Q: What does DFT-r2SCAN give for Ir2Ga13 (space group P-1)?
A: The mean Bader charge on iridium atoms is -1.28 e and the mean Bader charge on gallium atoms is 0.20 e.

Task: estimate the DFT-r2SCAN result for MgHf3Pd12 (space group P4/mmm).
Answer: mean Bader charge on magnesium atoms 1.60 e, mean Bader charge on hafnium atoms 1.84 e and mean Bader charge on palladium atoms -0.59 e

Task: estimate the r2SCAN+rVV10 result for CsK5I6 (space group C2/m).
Answer: mean Bader charge on cesium atoms 0.80 e, mean Bader charge on potassium atoms 0.83 e and mean Bader charge on iodine atoms -0.83 e

Q: What does DFT-r2SCAN give for Ca10Si3O12(SO4)3F2 (space group P-6)?
A: The mean Bader charge on calcium atoms is 1.65 e, the mean Bader charge on silicon atoms is 3.30 e, the mean Bader charge on sulfur atoms is 4.09 e, the mean Bader charge on oxygen atoms is -1.54 e and the mean Bader charge on fluorine atoms is -0.85 e.

Q: What does DFT-r2SCAN give for Hf2TiNi4As4 (space group Pm)?
A: The mean Bader charge on hafnium atoms is 1.69 e, the mean Bader charge on titanium atoms is 1.40 e, the mean Bader charge on nickel atoms is -0.20 e and the mean Bader charge on arsenic atoms is -0.99 e.

Q: What does DFT-r2SCAN give for Ti4Cu3Zn2 (space group C2/m)?
A: The mean Bader charge on titanium atoms is 1.07 e, the mean Bader charge on copper atoms is -0.92 e and the mean Bader charge on zinc atoms is -0.76 e.

Q: What does r2SCAN+U give for BaHoCo4O7 (space group Cmc21)?
A: The mean Bader charge on barium atoms is 1.60 e, the mean Bader charge on holmium atoms is 2.21 e, the mean Bader charge on cobalt atoms is 1.36 e and the mean Bader charge on oxygen atoms is -1.32 e.

Task: estimate the DFT-r2SCAN result for BiCuO2 (space group Immm).
Answer: mean Bader charge on bismuth atoms 1.88 e, mean Bader charge on copper atoms 0.57 e and mean Bader charge on oxygen atoms -1.22 e